compound; space group; theory; result
rhombohedral Sn₂TeBr₂; R3̄m; r2SCAN+rVV10; "mean Bader charge (Sn) 0.96 e; mean Bader charge (Te) -0.77 e; mean Bader charge (Br) -0.58 e"
cubic Dy₄CrGa₁₂; Im3̄m; r²SCAN; "electrons per atom (filled shells, Dy 5d) 2.4; band centre from the Fermi level (filled shells, Dy 5d) -2.60 eV; electrons per atom (filled shells, Cr 3d) 5.0; band centre from the Fermi level (filled shells, Cr 3d) -1.85 eV; electrons per atom (filled shells, Ga 4s) 1.1; band centre from the Fermi level (filled shells, Ga 4s) -6.23 eV"
RbGeBr2F; P21/m; r2SCAN+rVV10; "mean Bader charge (Rb) 0.87 e; mean Bader charge (Ge) 1.16 e; mean Bader charge (Br) -0.63 e; mean Bader charge (F) -0.77 e"
trigonal Rb₃Ca₂PbBr₉; P3̄m1; r2SCAN+rVV10; "electron mass (in the ab plane) 0.51 m_e; electron mass (along c) 7.7 m_e"
BaLaCuS3; Cmcm; r2SCAN+rVV10; "bulk over shear modulus 2.52; longitudinal sound speed 4.10 km/s; transverse sound speed 2.09 km/s; mean sound speed 2.34 km/s; Debye temperature 239 K; minimum lattice thermal conductivity 0.54 W/(m K)"
tetragonal ScFeC₂; P4/nmm; r²SCAN; net moment 0.00 μB per atom
orthorhombic SrCoZn; Imma; r²SCAN; "magnetisation 0.23 T; spin polarisation at Fermi level 12 %"
orthorhombic VPd₁₁; Cmmm; r²SCAN; net moment 0.02 μB per atom
V3W3Al2; R32; r²SCAN; "unscreened plasma energy of free electrons 2.54 eV; lowest plasmon 21.18 eV; sunlight absorbed by an opaque piece 39 %; daylight through a 10 nm film 15 %; width of hyperbolic range 0.00 eV; mean interband ε2 from 800 to 2500 nm 48"
rhombohedral BiSb₃Te₆; R3m; r2SCAN+rVV10; "bulk over shear modulus 1.54; longitudinal sound speed 2.92 km/s; transverse sound speed 1.72 km/s; mean sound speed 1.91 km/s; Debye temperature 177 K; minimum lattice thermal conductivity 0.34 W/(m K)"
monoclinic Na₅BiO₅; C2/m; r²SCAN; "nearest neighbours (Bi–O) 2.09 Å; nearest neighbours (Na–O) 2.23 Å"
BaLaAu2; Pmn21; r²SCAN; "states at the Fermi level per eV per atom of its element (Ba 5d) 0.92; states at the Fermi level per eV per atom of its element (La 5d) 1.41; states at the Fermi level per eV per atom of its element (La 4f) 0.14; states at the Fermi level per eV per atom of its element (Au 5d) 0.052"
monoclinic RbCuVCl₆; C2; r2SCAN+U+rVV10; magnetisation 0.048 T
orthorhombic YBi₂RuO₈; Cmmm; r²SCAN; "field gradient Vzz (Y) 12.9 ×10²¹ V/m²; field gradient's asymmetry (Y) 0.21; field gradient Vzz (Bi) 12.0 ×10²¹ V/m²; field gradient's asymmetry (Bi) 0.62; quadrupole coupling size (Bi) 123 MHz; highest NQR line (Bi) 19.8 MHz"
cubic TiCoNiCu; F4̄3m; r²SCAN; volume 11.9 Å³ per atom
BaYCoMnO5; P4mm; r2SCAN+U; states at the Fermi level 0.11 per eV per atom
Co2NiInC; P4/mmm; r²SCAN; "interband ε2 (3 eV) 9.0; interband ε2 (5 eV) 15"
RbPuRuO6; Imma; r2SCAN+U; energy of formation -1.95 eV per atom
La4AgAl3; P4/mmm; r²SCAN; energy of formation -0.35 eV per atom
trigonal Li₆HfZr₂N₆; P3̄1m; r²SCAN; distance to the next valence band 0.00 eV
La6NiRh2; P21/c; r²SCAN; "electrons per atom (filled shells, Rh 4d) 8.3; band centre from the Fermi level (filled shells, Rh 4d) -2.59 eV"
tetragonal Ca₂RhAg; P4/mmm; r²SCAN; "absorption of a small sphere in water (400 to 700 nm) 33 μm²/μm³; absorption of a small sphere in water (700 to 1350 nm) 4.6 μm²/μm³"
Cs2UCl6; P-3m1; r2SCAN+U; "other spins edge below the valence band top 1.56 eV; other spins edge above the conduction band bottom 0.92 eV"
monoclinic CsMnO₂; C2/c; HSE; sizes of the largest moments within atomic spheres (Mn) 3.18 μB